DFT results

β′-MgAg, (001) plane strained biaxially by +3%, remaining dimensions unchanged
functional: EAM (force field)
lowest ω_opt(Γ) (< 0 if imaginary): 203.7 cm-1

Ag1 Ti2 in No. 139
functional: EAM (force field)
lowest ω_opt(Γ) (< 0 if imaginary): 111.8 cm-1